Pt2CoAl2 (I4/mmm, No. 139) / AM05 / net magnetization: 0.3 μ_B/atom
Fe3Cu2 (P-3m1) / r2SCAN / net magnetization: 1.7 μ_B/atom
BaMg2LaMn (P4/mmm) / LDA / net magnetization: 0.2 μ_B/atom
HfTaV2O6 (R3) / PBEsol / net magnetization: 0.1 μ_B/atom
Sr3LaRuZnO8 (Amm2), -1.6% biaxial strain in the (100) plane / r2SCAN / net magnetization: 0.2 μ_B/atom
Zr2WCo3AlGe2 (Pm, No. 6) / PBEsol / net magnetization: 0.0 μ_B/atom
Sn2Cr3Se8 (C2/m, No. 12) / M06-SX / net magnetization: 0.7 μ_B/atom
Co7Pt (Fmm2, No. 42) / PBEsol / net magnetization: 1.5 μ_B/atom
MnFeHfGe2 (I-4m2, No. 119) / r2SCAN / net magnetization: 1.1 μ_B/atom
URuGa5 (P4/mmm) / HSE06 (remark: not the ground state; doubtful: the run may have ended in a false, metastable or unconverged electronic or spin state) / net magnetization: 0.3 μ_B/atom
Fe2PdNi5 (Pbam), -1% biaxial strain in the (001) plane / N12 / net magnetization: 1.1 μ_B/atom
SmAu2Ge2 (I4/mmm, No. 139) / PBEsol / net magnetization: 1.1 μ_B/atom
Mn2HgS2Te (I-4m2) / LDA (remark: not the ground state) / net magnetization: 1.6 μ_B/atom
C14H16Cu2N8S4 (P-1) / PBEsol+SOC / net magnetization: 0.0 μ_B/atom
UCuSb2 (P4/nmm) / BEEF-vdW / net magnetization: 0.6 μ_B/atom
V2Pt6B (Fm-3m, No. 225) / r²SCAN+SOC / net magnetization: 0.6 μ_B/atom
V3Se4 (P-1), +2.25% uniaxial strain along [100], other dimensions held / PBEsol / net magnetization: 0.0 μ_B/atom
Ca2CoO3 (Immm, No. 71), at the lattice parameters of Ca2MnO3 / WC / net magnetization: 0.0 μ_B/atom
EuI2 (europous iodide) (Pnma, No. 62) / HSE06 / net magnetization: 2.3 μ_B/atom
MnCo4Ni4 (I4/mmm, No. 139) / LDA / net magnetization: 1.2 μ_B/atom
Cs2KTiF6 (Fm-3m), -2.25% biaxial strain in the (111) plane, other dimensions held / r2SCAN / net magnetization: 0.1 μ_B/atom
NpPt2Ge2 (I4/mmm, No. 139) / PBEsol+SOC (remark: not the ground state) / net magnetization: 0.7 μ_B/atom
MgCrSi4O10 (P4/ncc, No. 130) / TASK / net magnetization: 0.2 μ_B/atom
CrIr3 (Pm-3m, No. 221) / HSE06 / net magnetization: 0.4 μ_B/atom